compound; symmetry; system; method; result
Ra3Y(BO3)3; R-3; -; DFT-r2SCAN; net spin moment 0.0 μ_B/atom
Ti4C3N; Pm-3m; neutral N vacancy; DFT-r2SCAN; vacancy-induced change in total magnetic moment 0.00 μ_B
CrRh2Te4; C2/m; -; DFT-r2SCAN; E_f -0.4 eV per atom
CuMg9O10; C2/m; -; r²SCAN+U+rVV10; E_f -2.8 eV per atom
orthorhombic Y4IrSe3; Cmmm; -; r²SCAN+rVV10; "G-modulus 42 GPa; Young modulus 105 GPa"
NaAgIn2Se4; I-4; -; the study of doping limits (r²SCAN, against HSE06's band edges); "upper limit of the Fermi level under n-type doping, measured down from the CBM -0.05 eV; E_F − E_V at the p-type doping limit 0.32 eV"
Cu2ZnIn2S5; Cm; neutral S vacancy, S-rich; DFT-r2SCAN; E_form 2.2 eV
(011)-oriented monoclinic PdGeSb surface; P2_1/c; -; RPBE; surface energy γ 0.6 J/m2